SnSiO4 (P2) by r²SCAN -> hole mass (harmonic mean over directions) 5.491 m_e
CoTiF$_6$ (P4/mmm), P4/mmm-type order, 67% pairs of dissimilar atoms by r²SCAN -> calculated band gap 0.00 eV
1T-TiSe$_2$ by LDA (remark: without LO-TO splitting) -> top optical phonon 315 cm⁻¹
Fe$_2$CoPt$_2$Ir$_3$ (Pmm2) by PBEsol -> density of states within about 0.2 eV of the Fermi level 1.011 states/eV per atom, spin polarisation near the Fermi level 11.30 %, largest spin moment on one atom 2.962 μB
3C-GeC, ε$_{biax}$ = -1.5% in the (110) plane by LDA -> hole mass (harmonic mean over directions) 0.359 m_e, energy relative to the unstrained cell 9.027 meV/atom, mean in-plane stress, positive in tension -7.678 GPa
SnPb$_3$C$_2$Ge$_2$ (Pmm2) by MACE-MPA-0 (machine-learned potential) -> volume 24.3 Å³ per atom
Ga$_3$ScO$_6$ (R3) by GFN1-xTB (tight binding) -> elastic constant C44 34.27 GPa, Poisson's ratio (Hill average) 0.344, longitudinal speed of sound in a polycrystal 5.674 km/s, transverse speed of sound in a polycrystal 2.767 km/s, elastic Debye temperature 428.5 K
ordered W$_{0.5}$Mo$_{0.5}$O$_3$ (Pmma) by MACE-MPA-0 (machine-learned potential) -> lowest optical phonon at the zone centre (negative if imaginary) -225.5 cm⁻¹
ordered Sn$_{0.2}$Ge$_{0.4}$Si$_{0.4}$ (Cm), ε$_{biax}$ = +0.5% in the (001) plane by r²SCAN -> volume 23.9 Å³ per atom
CdNiCl$_4$ (C2/m) by r2SCAN+rVV10 -> hole mass (harmonic mean over directions) 1.377 m_e, largest spin moment on one atom 1.623 μB
HfPtS$_4$ (P2/m), ε$_{biax}$ = +2.4% in the (100) plane by PBE+D3(BJ) (remark: doubtful) -> mean electronic relative permittivity 12.38, long-wavelength refractive index (mean over directions) 3.519
Zr$_3$Mn$_3$Sn$_2$ (P$\bar{6}$m2) by PBE -> energy of formation -0.01 eV per atom
Ti$_2$Si$_4$C$_5$ (R$\bar{3}$m), keeping the Zr$_2$Si$_4$C$_5$ lattice by rev-vdW-DF2 -> density of states within about 0.4 eV of the Fermi level 0.280 states/eV per atom
In$_4$O$_4$SeS (P$\bar{6}$m2), ε$_{biax}$ = -1% in the (0001) plane by AM05 -> volume 15.4 Å³ per atom
K2NbBiO6 (R3) by MACE-MPA-0 (machine-learned potential) -> elastic constant C44 20.01 GPa, Poisson's ratio (Hill average) 0.298, longitudinal speed of sound in a polycrystal 4.496 km/s, transverse speed of sound in a polycrystal 2.412 km/s, elastic Debye temperature 312.5 K
TiSiN$_2$O (Cc), ε$_{biax}$ = +1.2% in the (001) plane by LDA -> energy relative to the unstrained cell 2.452 meV/atom, mean in-plane stress, positive in tension 2.418 GPa